Crystal & Symmetry & System & Method & Remark & ΔE$_{sub}$ [eV] \\
\hline
GeSi$_{11}$ & P31m & Al$_{Si}$ (site 5 of 5), 1 in 66 & SevenNet-0 (machine-learned potential) & - & 0.2 \\
Ca$_{5}$Ge$_{3}$ & I4/mcm & As$_{Ge}$ (9-fold site), 1 in 12 & r²SCAN+SOC & - & -1.3 \\
Pd$_{2}$Ge & P31m & Ag$_{Ge}$ (site 2 of 2), 1 in 9 & DFT (PBEsol) & doubtful & 1.9 \\
MnCoZn$_{2}$ & P4mm & Li$_{Zn}$ (next to 4 Co and 8 Zn), 1 in 16 & DFT (r2SCAN) & - & -0.1 \\
Ti$_{3}$Cu$_{4}$Al$_{2}$ & P$\bar{3}$m1 & Ga$_{Al}$, 1 in 8 & DFT (r2SCAN) & - & 0.2 \\
Mo2 Re1 S8 Zr1 & Pmm2, #25 & In_Mo defect (site 2 of 2), 1 in 4 & MACE-MPA-0 (machine-learned potential) & doubtful: it includes the strain energy of another functional's geometry & 3.1 \\
monoclinic FeAsO$_{4}$ & P2$_{1}$/c & Co$_{Fe}$, 1 in 8 & hybrid DFT (HSE06) & not the ground state; doubtful: it includes the strain energy of another functional's geometry & 1.4 \\
Ti$_{2}$AlC & R3m & Zr$_{Ti}$ (site 1 of 2), 1 in 14 & hybrid DFT (HSE06) & - & 0.5 \\
PtPd$_{4}$InGe & P4/mmm & Co$_{Pt}$, 1 in 4 & r²SCAN+rVV10 & - & 0.8 \\
2H-ScCuO2 & P63/mmc & Ge substituting for O, 1 in 16 & MACE-MPA-0 (machine-learned potential) & - & 6.3 \\
orthorhombic InS & - & Pt$_{In}$, 1 in 16 & DFT (PBEsol) & doubtful & 1.2 \\
ordered Cd$_{0.6}$Hg$_{0.4}$Te & Cm & As$_{Te}$ (next to 4 Cd), 1 in 15 & r²SCAN+D4+SOC & doubtful: it includes the strain energy of another functional's geometry & 1.3 \\